r2SCAN predicts that orthorhombic Y$_2$Ni$_2$Zn (space group Immm) has a states at the Fermi level per eV per atom of its element (Y 4d) of 0.70, a states at the Fermi level per eV per atom of its element (Ni 3d) of 0.37 and a states at the Fermi level per eV per atom of its element (Zn 3d) of 0.010. r²SCAN+rVV10 gives monoclinic PdC$_{10}$N$_2$H$_{10}$I$_2$ (space group C2/m) a quadrupole coupling size (I) of 914 MHz and a highest NQR line (I) of 274 MHz. r2SCAN predicts that rhombohedral Nb$_4$Re (space group R$\bar{3}$m) has a mean Bader basin volume (Nb) of 15.8 Å³ and a mean Bader basin volume (Re) of 22.4 Å³. r2SCAN predicts that tetragonal Sr$_2$Pd$_4$Ge$_3$Bi (space group P$\bar{4}$m2) has a width of hyperbolic range of 0.00 eV and a mean interband ε2 from 800 to 2500 nm of 36.